Compound  Space group  Theory  Remark  Highest Γ-point phonon frequency [cm⁻¹]
LaSc2NC2  P-3m1  r2SCAN meta-GGA  without LO-TO splitting  505